Computed values

- Cu2AuSn (space group F-43m): GGA-PBE (remark: without LO-TO splitting) highest optical phonon frequency at Γ 152 cm^-1